Computed values

r2SCAN+rVV10 predicts that HF-adsorbed rutile GeO2(110) (surface density 8.4 HF nm⁻², no preadsorbed species) (1.07 nm² cell) (remark: sensitive to the slab's thickness) has a mean QTAIM (Bader) atomic charge of added H bonded to 1 O of 0.67 e and an average H-O distance for added H with 1 bonded O neighbors of 0.997 angstrom.

r2SCAN+rVV10 predicts that initially bare Si(111), with adatoms and rest atoms (2×2), after adsorbing 2.0 HCl per nm² (1.53 nm² cell) (remark: a rebuilt layer, which a real surface needn't reach) has a mean QTAIM (Bader) atomic charge of added Cl bonded to 1 Si of -0.78 e and an average Cl-Si distance for added Cl with 1 bonded Si neighbors of 2.068 angstrom.

r2SCAN+rVV10 predicts that diamond(111), with one H on each top C atom, after adsorbing 1.1 HF per nm² (0.88 nm² cell) (remark: a rebuilt layer, which a real surface needn't reach; this coverage is unstable against its neighbours, or a lower structure was missed) has a mean QTAIM (Bader) atomic charge of added H bonded to 1 C of -0.03 e and an average H-C distance for added H with 1 bonded C neighbors of 1.044 angstrom.